DFT results

Q: What does PBE0-D3(BJ) on r²SCAN+rVV10 geometries give for the reaction Si-O + H2 → Si-H + H-O of one molecule with one Si-O bond in non-crystalline Si₄O₅N₂ (attack at the Si of one SiO2N2 unit, 1.63 Å bond taken as typical, leaving O shared by 2 Si with a bridging angle of 152°) (remark: a learned potential made the glass)?
A: The computed Γ-point band gap of the cell before the molecule is introduced is 5.80 eV, the computed Eg (supercell, Γ, pre-reaction complex) is 5.84 eV and the computed band gap Eg of the simulation cell (Γ point, product) is 5.74 eV.

Q: What does PBE0-D3(BJ) on r²SCAN+rVV10 geometries give for the reaction Si-OH + CH3OH → Si-OCH3 + H2O of one molecule with one Si-OH bond in amorphous SiO₂ with one OH group per six Si atoms (Si₃₆O₇₅H₆ model) (one site selected for low TS energy, d(Si–O) = 1.61 Å, ∠Si–O–H = 121°, attacked Si with 4 O neighbors, leaving O with 1 H and 1 Si) (remark: the glass is a bond-switching model; the highest of 2 saddles)?
A: The computed zone-centre energy gap of the cell at the reaction's saddle point is 7.38 eV.

Task: estimate the PBE0-D3(BJ) on r²SCAN+rVV10 geometries result for the reaction Sn-O + HF → Sn-F + H-O of one molecule with one Sn-O bond in non-crystalline ZnSnO₃ (at a representative 2.04 Å Sn–O bond, with the attacked Sn coordinated by 6 O, and the leaving O by 2 Sn and 1 Zn at 127° and 128° to that bond) (remark: a learned potential made the glass; the molecule falls apart with no barrier; the attacked bond doesn't fully break).
Answer: computed band gap Eg of the simulation cell (Γ point, product) 2.97 eV

Task: estimate the r²SCAN+rVV10 result for the reaction Si-N + HBr → Si-Br + H-N of one molecule with one Si-N bond in amorphous SiBCN with 8% H (modelled as Si28B24N54C8H10) (at one 1.76 Å bond picked for a low transition state, with the attacked Si bonded to 4 N, and the leaving N to 1 H and 2 Si at angles of 123° and 123° to the bond) (remark: the glass is a bond-switching model; this glass's gap and easiest reactions may be those of defects; the molecule splits at another bond first; the attacked bond doesn't fully break).
Answer: computed band gap Eg of the simulation cell (Γ point, product) 2.75 eV